First-principles data

β′-MgAg by PBE+D2 => mean density of states in a window of roughly ±0.2 eV centred on EF 0.292 states/eV per atom, ⟨vF⟩ 12.59 10⁵ m/s, Voigt–Reuss–Hill shear modulus 33.98 GPa, Young's modulus E in the Hill approximation 87.56 GPa, elastic constant C11 95.81 GPa, elastic constant C12 55.50 GPa [experimental value: C11 85 GPa, C12 56 GPa (B2, single crystal, 298 K)]